Simulation summary

formula	symmetry	method	absorption of a small sphere in water (400 to 700 nm) [μm²/μm³]	absorption of a small sphere in water (700 to 1350 nm) [μm²/μm³]
Y2SnGe2	Cmmm	r²SCAN	15	5.9